Calculated properties

[PBEsol on HSE06 geometries] monoclinic ZrO2 (P21/c), Ir on Zr's site, charge +3, spin 2, about C1 symmetry, nucleus: O with 1 Ir at 1.94 Å and 3 Zr at 2.31 to 2.76 Å, 1.94 Å from the atom with the most spin (remark: not a gapped ground state in this method): isotropic hyperfine parameter a for ¹⁷O = -4.26 MHz, anisotropic ¹⁷O hyperfine coupling constant b (A∥ = a + 2b) = -5.59 MHz, ¹⁷O NQCC = -3.37 MHz, N↑ − N↓ in the atom's Voronoi cell = 0.310 electrons
[r2SCAN on HSE06 geometries] alpha-Al2O3, Hf_{Al}–V_{O} complex, charge -2, spin 1/2, about C1 symmetry, nucleus: O with 4 Al at 1.88 to 1.93 Å, 3.38 Å from the atom with the most spin (remark: in a test radical the isotropic part was over 25% off the all-electron value): isotropic hyperfine parameter a for ¹⁷O = -33.8 MHz, anisotropic ¹⁷O hyperfine coupling constant b (A∥ = a + 2b) = -3.26 MHz
[r2SCAN on HSE06 geometries] HfZrO4 (Pc), Ag on Hf's site, polar orthorhombic phase, Hf and Zr in alternate (001) planes, charge +1, spin 1, about C1 symmetry, nucleus: O with 2 Zr at 2.10 to 2.11 Å, 1 O at 2.19 Å and 1 Hf at 2.67 Å, 4.67 Å from the atom with the most spin (remark: a lower, rearranged state exists; in a test radical the isotropic part was over 25% off the all-electron value): isotropic hyperfine parameter a for ¹⁷O = -38.1 MHz, anisotropic ¹⁷O hyperfine coupling constant b (A∥ = a + 2b) = -43.2 MHz
[r2SCAN on HSE06 geometries] B1 MgO, B_{Mg}–Ti_{Mg} complex, charge +2, spin 1/2, about C1 symmetry, nucleus: O with 5 Mg at 2.09 to 2.14 Å and 1 Ti at 2.15 Å, 2.15 Å from the atom with the most spin (remark: in a test radical the isotropic part was over 25% off the all-electron value): isotropic hyperfine parameter a for ¹⁷O = -1.48 MHz, anisotropic ¹⁷O hyperfine coupling constant b (A∥ = a + 2b) = -2.47 MHz
[PBEsol on HSE06 geometries] m-HfO2, Ta_{Hf}–H_{i} complex, charge -1, spin 1/2, about C1 symmetry, nucleus: O with 2 Hf at 2.01 to 2.09 Å, 1 Ta at 2.09 Å and 1 H at 2.14 Å, 2.09 Å from the atom with the most spin: isotropic hyperfine parameter a for ¹⁷O = 1.87 MHz, anisotropic ¹⁷O hyperfine coupling constant b (A∥ = a + 2b) = -3.43 MHz, ¹⁷O NQCC = -1.88 MHz, N↑ − N↓ in the atom's Voronoi cell = 0.038 electrons
[r2SCAN on HSE06 geometries] C-type O3Y2, F_{O}–Zr_{Y} complex, charge -1, spin 1/2, on the Y site with 6 O at a mean 2.28 Å, about C1 symmetry, nucleus: O with 4 Y at 2.22 to 2.30 Å, 4.07 Å from the atom with the most spin (remark: in a test radical the isotropic part was over 25% off the all-electron value): isotropic hyperfine parameter a for ¹⁷O = -19.3 MHz, anisotropic ¹⁷O hyperfine coupling constant b (A∥ = a + 2b) = -4.14 MHz